First-principles data

anatase TiO2:F (I41/amd) with F_O on 3.12% of O sites, 1.8×10²¹ cm⁻³, regularly spaced neutral dopants, constrained to the pristine r2SCAN cell, no SO coupling by LAK on r²SCAN geometries (remark: the same calculation in HSE06 missed its lab check) -> calculated doped-minus-undoped band gap difference using the host-like band edges 0.134 eV